DFT (r2SCAN) gives Ni4ZnSn (C2/m) a principal EFG component V_zz at the Zn site of 3.94 ×10²¹ V/m², an EFG asymmetry parameter η at the Zn site of 0.04, a magnitude of e²qQ/h at the Zn site of 11.6 MHz, a highest ν_NQR(Zn) of 3.49 MHz, a principal EFG component V_zz at the Sn site of 7.57 ×10²¹ V/m² and an EFG asymmetry parameter η at the Sn site of 0.80.
DFT (r2SCAN) gives AgAl8 (I4/mmm) a principal EFG component V_zz at the Ag site of 0.74 ×10²¹ V/m² and an EFG asymmetry parameter η at the Ag site of 0.00.
r2SCAN+U gives bismuth ferrite (R3m) a principal EFG component V_zz at the O site of -4.48 ×10²¹ V/m², an EFG asymmetry parameter η at the O site of 0.31, a magnitude of e²qQ/h at the O site of 2.77 MHz and a highest ν_NQR(O) of 0.817 MHz.
r2SCAN+rVV10 predicts that Rb3AsS3 (P213) has a principal EFG component V_zz at the As site of -18.5 ×10²¹ V/m², an EFG asymmetry parameter η at the As site of 0.00, a magnitude of e²qQ/h at the As site of 139 MHz, a highest ν_NQR(As) of 69.7 MHz, a principal EFG component V_zz at the S site of 17.2 ×10²¹ V/m² and an EFG asymmetry parameter η at the S site of 0.10.
r2SCAN+rVV10 predicts that TaNbSe4 (C2/m) has a principal EFG component V_zz at the Ta site of -18.2 ×10²¹ V/m², an EFG asymmetry parameter η at the Ta site of 0.02, a magnitude of e²qQ/h at the Ta site of 1396 MHz, a highest ν_NQR(Ta) of 299 MHz, a principal EFG component V_zz at the Nb site of -7.54 ×10²¹ V/m² and an EFG asymmetry parameter η at the Nb site of 0.00.
r2SCAN+rVV10 predicts that Rb2AuVSe4 (Fddd) has a principal EFG component V_zz at the Rb site of 0.84 ×10²¹ V/m², an EFG asymmetry parameter η at the Rb site of 0.22, a magnitude of e²qQ/h at the Rb site of 2.70 MHz, a highest ν_NQR(Rb) of 1.36 MHz, a principal EFG component V_zz at the V site of -0.90 ×10²¹ V/m² and an EFG asymmetry parameter η at the V site of 0.79.
r2SCAN+rVV10 predicts that Pd5InSe2 (I4/mmm) has a principal EFG component V_zz at the In site of 0.37 ×10²¹ V/m², an EFG asymmetry parameter η at the In site of 0.00, a magnitude of e²qQ/h at the In site of 6.92 MHz, a highest ν_NQR(In) of 1.15 MHz, a principal EFG component V_zz at the Se site of -9.36 ×10²¹ V/m² and an EFG asymmetry parameter η at the Se site of 0.00.
DFT (r2SCAN) predicts that La7Pd2Ag2 (Imm2) has a principal EFG component V_zz at the Pd site of 10.6 ×10²¹ V/m², an EFG asymmetry parameter η at the Pd site of 0.25, a magnitude of e²qQ/h at the Pd site of 170 MHz and a highest ν_NQR(Pd) of 50.2 MHz.
DFT (r2SCAN) predicts that Ta2WCu (P4/mmm) has a principal EFG component V_zz at the Cu site of -0.63 ×10²¹ V/m², an EFG asymmetry parameter η at the Cu site of 0.00, a magnitude of e²qQ/h at the Cu site of 3.36 MHz and a highest ν_NQR(Cu) of 1.68 MHz.
r2SCAN+U gives Cu2RhF6 (Pnnm) a principal EFG component V_zz at the Cu site of -11.2 ×10²¹ V/m², an EFG asymmetry parameter η at the Cu site of 0.10, a magnitude of e²qQ/h at the Cu site of 59.3 MHz, a highest ν_NQR(Cu) of 29.7 MHz, a principal EFG component V_zz at the Rh site of 4.36 ×10²¹ V/m² and an EFG asymmetry parameter η at the Rh site of 0.73.
r2SCAN+U predicts that AgCrF4 (Pmna) has a principal EFG component V_zz at the Ag site of -12.1 ×10²¹ V/m², an EFG asymmetry parameter η at the Ag site of 0.17, a principal EFG component V_zz at the Cr site of -5.21 ×10²¹ V/m², an EFG asymmetry parameter η at the Cr site of 0.12, a magnitude of e²qQ/h at the Cr site of 18.9 MHz and a highest ν_NQR(Cr) of 9.48 MHz.
r2SCAN+rVV10 gives CrMoSe2S2 (P-6m2) a principal EFG component V_zz at the Cr site of -3.89 ×10²¹ V/m², an EFG asymmetry parameter η at the Cr site of 0.75, a magnitude of e²qQ/h at the Cr site of 14.1 MHz, a highest ν_NQR(Cr) of 7.69 MHz, a principal EFG component V_zz at the Mo site of -8.28 ×10²¹ V/m² and an EFG asymmetry parameter η at the Mo site of 0.06.
DFT (r2SCAN) gives Zr4InN (P2/m) a principal EFG component V_zz at the In site of -9.57 ×10²¹ V/m², an EFG asymmetry parameter η at the In site of 0.82, a magnitude of e²qQ/h at the In site of 179 MHz, a highest ν_NQR(In) of 28.1 MHz, a principal EFG component V_zz at the N site of -1.77 ×10²¹ V/m² and an EFG asymmetry parameter η at the N site of 0.22.
r2SCAN+rVV10 gives Ba6AsP2 (C2/m) a principal EFG component V_zz at the As site of 3.39 ×10²¹ V/m², an EFG asymmetry parameter η at the As site of 0.05, a magnitude of e²qQ/h at the As site of 25.5 MHz, a highest ν_NQR(As) of 12.8 MHz, a principal EFG component V_zz at the P site of 1.19 ×10²¹ V/m² and an EFG asymmetry parameter η at the P site of 0.18.
DFT (r2SCAN) predicts that Zr4MnN2 (Cmcm) has a principal EFG component V_zz at the Mn site of 2.27 ×10²¹ V/m², an EFG asymmetry parameter η at the Mn site of 0.20, a magnitude of e²qQ/h at the Mn site of 18.1 MHz, a highest ν_NQR(Mn) of 5.40 MHz, a principal EFG component V_zz at the N site of 0.54 ×10²¹ V/m² and an EFG asymmetry parameter η at the N site of 0.78.
DFT (r2SCAN) predicts that CaIn3Sn2 (Cmmm) has a principal EFG component V_zz at the Ca site of 0.18 ×10²¹ V/m², an EFG asymmetry parameter η at the Ca site of 0.09, a magnitude of e²qQ/h at the Ca site of 0.173 MHz, a highest ν_NQR(Ca) of 0.037 MHz, a principal EFG component V_zz at the Sn site of -2.03 ×10²¹ V/m² and an EFG asymmetry parameter η at the Sn site of 0.36.
DFT (r2SCAN) gives LiMgCd6 (P-6m2) a principal EFG component V_zz at the Li site of 0.01 ×10²¹ V/m² and a principal EFG component V_zz at the Mg site of -0.04 ×10²¹ V/m².
r2SCAN+U+rVV10 predicts that (NH4)2MnF6 (P63mc) has a principal EFG component V_zz at the Mn site of 0.056 ×10²¹ V/m², an EFG asymmetry parameter η at the Mn site of 0.00, a magnitude of e²qQ/h at the Mn site of 0.444 MHz and a highest ν_NQR(Mn) of 0.133 MHz.
DFT (r2SCAN) predicts that LiSr3SbO6 (R-3c) has a principal EFG component V_zz at the O site of 6.79 ×10²¹ V/m², an EFG asymmetry parameter η at the O site of 0.10, a magnitude of e²qQ/h at the O site of 4.20 MHz and a highest ν_NQR(O) of 1.26 MHz.
r2SCAN+rVV10 gives ordered GeSe0.5S0.5 (P21/m) a principal EFG component V_zz at the Se site of -11.8 ×10²¹ V/m², an EFG asymmetry parameter η at the Se site of 0.33, a principal EFG component V_zz at the S site of -6.33 ×10²¹ V/m², an EFG asymmetry parameter η at the S site of 0.12, a magnitude of e²qQ/h at the S site of 10.6 MHz and a highest ν_NQR(S) of 5.32 MHz.
DFT (r2SCAN) predicts that TiCu4Sn (F-43m) has a principal EFG component V_zz at the Ti site of 0.00 ×10²¹ V/m², a principal EFG component V_zz at the Cu site of -4.98 ×10²¹ V/m², an EFG asymmetry parameter η at the Cu site of 0.00, a magnitude of e²qQ/h at the Cu site of 26.5 MHz, a highest ν_NQR(Cu) of 13.3 MHz and a principal EFG component V_zz at the Sn site of 0.00 ×10²¹ V/m².
DFT (r2SCAN) gives RhCu3 (Pm-3m) a principal EFG component V_zz at the Rh site of 0.00 ×10²¹ V/m², a principal EFG component V_zz at the Cu site of 1.38 ×10²¹ V/m², an EFG asymmetry parameter η at the Cu site of 0.00, a magnitude of e²qQ/h at the Cu site of 7.36 MHz and a highest ν_NQR(Cu) of 3.68 MHz.
DFT (r2SCAN) gives Mg2ZrZn (Pmma) a principal EFG component V_zz at the Zr site of -4.05 ×10²¹ V/m², an EFG asymmetry parameter η at the Zr site of 0.17, a magnitude of e²qQ/h at the Zr site of 17.3 MHz, a highest ν_NQR(Zr) of 5.15 MHz, a principal EFG component V_zz at the Zn site of -3.54 ×10²¹ V/m² and an EFG asymmetry parameter η at the Zn site of 0.68.
DFT (r2SCAN) predicts that Zr2AlSi2 (Immm) has a principal EFG component V_zz at the Zr site of -3.54 ×10²¹ V/m², an EFG asymmetry parameter η at the Zr site of 0.60, a magnitude of e²qQ/h at the Zr site of 15.1 MHz, a highest ν_NQR(Zr) of 4.26 MHz, a principal EFG component V_zz at the Al site of 1.66 ×10²¹ V/m² and an EFG asymmetry parameter η at the Al site of 0.76.
DFT (r2SCAN) predicts that U2Ru2Sn (P4/mbm) has a principal EFG component V_zz at the Ru site of -11.8 ×10²¹ V/m², an EFG asymmetry parameter η at the Ru site of 0.65, a magnitude of e²qQ/h at the Ru site of 131 MHz, a highest ν_NQR(Ru) of 36.8 MHz, a principal EFG component V_zz at the Sn site of 9.79 ×10²¹ V/m² and an EFG asymmetry parameter η at the Sn site of 0.00.
r2SCAN+rVV10 predicts that BaCaNiZn (R3m) has a principal EFG component V_zz at the Ba site of -9.12 ×10²¹ V/m², an EFG asymmetry parameter η at the Ba site of 0.00, a magnitude of e²qQ/h at the Ba site of 52.1 MHz, a highest ν_NQR(Ba) of 26.0 MHz, a principal EFG component V_zz at the Ca site of 0.32 ×10²¹ V/m² and an EFG asymmetry parameter η at the Ca site of 0.00.
r2SCAN+rVV10 predicts that LaAgTeS (R-3m) has a principal EFG component V_zz at the Ag site of -0.68 ×10²¹ V/m², an EFG asymmetry parameter η at the Ag site of 0.00, a principal EFG component V_zz at the La site of 4.01 ×10²¹ V/m², an EFG asymmetry parameter η at the La site of 0.00, a magnitude of e²qQ/h at the La site of 20.0 MHz and a highest ν_NQR(La) of 4.28 MHz.
DFT (r2SCAN) predicts that Mg2Zr3PdPt2Al (Amm2) has a principal EFG component V_zz at the Mg site of 0.36 ×10²¹ V/m², an EFG asymmetry parameter η at the Mg site of 0.49, a magnitude of e²qQ/h at the Mg site of 1.73 MHz, a highest ν_NQR(Mg) of 0.498 MHz, a principal EFG component V_zz at the Pd site of 4.80 ×10²¹ V/m² and an EFG asymmetry parameter η at the Pd site of 0.36.
r2SCAN+rVV10 predicts that lucabindiite (KAs4O6Cl) has a principal EFG component V_zz at the Cl site of 0.54 ×10²¹ V/m², an EFG asymmetry parameter η at the Cl site of 0.00, a magnitude of e²qQ/h at the Cl site of 1.07 MHz and a highest ν_NQR(Cl) of 0.536 MHz.
DFT (r2SCAN) predicts that Sr4Pd2Ag5 (P2/m) has a principal EFG component V_zz at the Pd site of 11.0 ×10²¹ V/m², an EFG asymmetry parameter η at the Pd site of 0.17, a magnitude of e²qQ/h at the Pd site of 176 MHz and a highest ν_NQR(Pd) of 52.5 MHz.
r2SCAN+U gives CaFeV(P2O7)2 (P1) a principal EFG component V_zz at the V site of -7.29 ×10²¹ V/m², an EFG asymmetry parameter η at the V site of 0.99, a magnitude of e²qQ/h at the V site of 9.17 MHz and a highest ν_NQR(V) of 1.76 MHz.
DFT (r2SCAN) predicts that MnRh3S4 (P-43m) has a principal EFG component V_zz at the Mn site of 0.08 ×10²¹ V/m², an EFG asymmetry parameter η at the Mn site of 0.00, a magnitude of e²qQ/h at the Mn site of 0.607 MHz, a highest ν_NQR(Mn) of 0.182 MHz, a principal EFG component V_zz at the Rh site of -3.24 ×10²¹ V/m² and an EFG asymmetry parameter η at the Rh site of 0.31.